DFT results

Within LDA, Zn2Pb2MgS5 in R3m (remark: doubtful: it includes the strain energy of another functional's geometry) is found to have an energy of formation of -0.76 eV/atom.

InGaSSe in P63mc was studied in r2SCAN+D3(BJ), where its energy of formation equals -0.68 eV/atom.

Within GGA-PBEsol, Al2InScN4 in I-4 is found to have an energy of formation of -1.15 eV/atom.

BiCdS2I in C2/m was studied in GGA-PBEsol, where its energy of formation equals -0.56 eV/atom.

Within r²SCAN, chalcopyrite CdGeP2 in I-42d is found to have an energy of formation of -0.16 eV/atom. Experimentally, it has a formation enthalpy of -97.2 kJ/mol, or -0.252 eV/atom.

Within GGA-PBEsol, AuHfTi in P4/nmm is found to have an energy of formation of -0.28 eV/atom.

Within GGA-PBEsol, ordered Ta0.75Nb1.25Mo in I4/mmm is found to have an energy of formation of -0.10 eV/atom.

Within r²SCAN, M'-TaLuO4 is found to have an energy of formation of -3.55 eV/atom.

TeOBr2 in Pca21 was studied in LDA (remark: doubtful: it includes the strain energy of another functional's geometry), where its energy of formation equals -0.84 eV/atom.

Ba2WMoO8 in I-4 was studied in HSE06, where its energy of formation equals -2.63 eV/atom.

CuPtBa in P-6m2 was studied in r²SCAN, where its energy of formation equals -0.51 eV/atom.

Within SOGGA, LiSnAs in R-3m is found to have an energy of formation of -0.36 eV/atom.

Pt5Pd in P4/mmm was studied in LAK, where its energy of formation equals -0.02 eV/atom.

TaWMoP3 in Cm was studied in r²SCAN, where its energy of formation equals -0.70 eV/atom.

ZnCsSbBr4Cl2 in C2 was studied in SCAN+rVV10, where its energy of formation equals -1.28 eV/atom.

Within GGA-PBEsol, TiAg2MgS4 in I-4 is found to have an energy of formation of -0.84 eV/atom.

AlMo6Ge in Pm-3 was studied in r²SCAN, where its energy of formation equals -0.22 eV/atom.

Ta3TiVN5 in P3m1 was studied in r2SCAN+SOC, where its energy of formation equals -1.36 eV/atom.

L12 Pt3Ni in Pm-3m was studied in MACE-MPA-0 (machine-learned potential), where its energy of formation equals -0.06 eV/atom.

Within BLYP, MgKRbGeO4 in I-4 (remark: doubtful: it includes the strain energy of another functional's geometry) is found to have an energy of formation of -2.08 eV/atom.

Within SevenNet-0+D3(BJ) (machine-learned potential), Be4IrIn in F-43m is found to have an energy of formation of -0.25 eV/atom.

InK2Br5 in C2 was studied in r2SCAN+D3(BJ) (remark: doubtful: it includes the strain energy of another functional's geometry), where its energy of formation equals -1.66 eV/atom.

dolomite-type MgSrC2O6 was studied in HSE06, where its energy of formation equals -2.27 eV/atom.

Within r2SCAN+D3(BJ), Bi2BaO4 in R-3m is found to have an energy of formation of -1.77 eV/atom.

Within WC, Mg2CaPAs in P3m1 is found to have an energy of formation of -0.97 eV/atom.

Within LDA+SOC, SrBaPH in P63mc (remark: doubtful: it includes the strain energy of another functional's geometry) is found to have an energy of formation of -0.89 eV/atom.

Within LDA, MgAuF4 in P21/c (remark: doubtful: it includes the strain energy of another functional's geometry) is found to have an energy of formation of -2.30 eV/atom.

Y3O4I in P4/mmm was studied in MACE-MPA-0 (machine-learned potential), where its energy of formation equals -3.28 eV/atom.

Within GGA-PBEsol, ZnNb2 in I4/mmm is found to have an energy of formation of 0.03 eV/atom.

BiSn2SbTe5 in R3m was studied in HSE06 (remark: doubtful: it includes the strain energy of another functional's geometry), where its energy of formation equals -0.21 eV/atom.

Within MACE-MPA-0 (machine-learned potential), PdCu2Cr in P4/mmm is found to have an energy of formation of 0.08 eV/atom.

Within HSE06, SnSrSeO6 in P312 is found to have an energy of formation of -1.56 eV/atom.